Calculated properties

Within r2SCAN+U, Ni₃Cr₁₀O₁₈ in #147 is found to have a net spin moment of 0.0 μB per atom.
Within r2SCAN meta-GGA, ScTi₂W in #123 is found to have a net spin moment of 0.4 μB per atom.
Within r2SCAN meta-GGA, LaAg₂F₆ in #12 is found to have a net spin moment of 0.1 μB per atom.
C₈H₁₄Cl₄CuN₄S₂ in #2 was studied in r2SCAN+rVV10, where its net spin moment equals 0.0 μB per atom.
Within r2SCAN+rVV10, Y₆AuTe₂ in #189 is found to have a net spin moment of 0.1 μB per atom.
C14H20CuN10O8 in P-1 was studied in r2SCAN+rVV10, where its net spin moment equals 0.0 μB per atom.
CoNiPt4 in P4/mmm was studied in r2SCAN meta-GGA, where its net spin moment equals 0.8 μB per atom.
Within r2SCAN meta-GGA, YbTcSi2O7 in C2 is found to have a net spin moment of 0.0 μB per atom.